V(NEtMe)4 adsorbed on bare Cu(111), undissociated, 0.67 molecules/nm² by r2SCAN+rVV10 => length of the shortest adsorbate-to-surface H-Cu bond 2.02 Å, largest Δr(C–H) upon adsorption 0.026 Å, largest Δr(C–N) upon adsorption -0.015 Å